We ran DFT-PBEsol on Ag2Au2SnPbO4 (C2) (remark: without LO-TO splitting) and found that its highest Γ-point phonon frequency is 536 cm^-1.
When Ge2SeTe (R3m) is calculated with DFT-HSE06, the theoretical lowest direct bandgap is 1.474 eV.